Sc4PbTe3 in Pm-3m by MACE-MPA-0 (machine-learned potential) -> longitudinal speed of sound in a polycrystal 4.076 km/s, transverse speed of sound in a polycrystal 2.324 km/s, elastic Debye temperature 260.1 K
Mn$_2$C in P6$_3$/mmc, in the Mn$_2$N lattice by r2SCAN -> density of states within about 0.2 eV of the Fermi level 0.481 states/eV per atom, shear modulus (Hill average) 234.9 GPa, Young's modulus (Hill average) 578.5 GPa, elastic constant C11 622.4 GPa, elastic constant C12 190.7 GPa, elastic constant C13 195.0 GPa
ZrTi$_2$VC$_4$ in C2/m, -2.4% biaxial strain parallel to (001) by r2SCAN -> longest distance from C to its first shell of neighbours 2.301 Å, strain normal to the (001) plane 1.406 %
Ti$_2$WHf$_3$ in P4/mmm by MACE-MPA-0 (machine-learned potential) (remark: without LO-TO splitting) -> highest zone-center phonon frequency 163 cm-1
ZrMn$_4$In in F$\bar{4}$3m, ↑↑↓↓ by HSEsol (remark: doubtful: it includes the strain energy of another functional's geometry) -> energy relative to the parallel start -108.1 meV per Mn atom
Pb$_3$ZrTi$_2$O$_9$ in Pm, uniaxial [001] strain of +1.6% by r2SCAN -> lattice constant a 5.806 Å, lattice constant b 3.966 Å, lattice constant c 9.127 Å, density 7.783 g/cm³, mean distance to the nearest neighbour 2.024 Å, shortest distance from Zr to its first shell of neighbours 1.968 Å
CaBi$_2$ZrO$_6$ in P$\bar{6}$m2 by PBEsol -> mean electron effective mass 0.62 m_e
ordered Hf$_{0.25}$Zr$_{0.75}$O$_2$ in R$\bar{3}$m by r2SCAN -> mean electron effective mass 0.94 m_e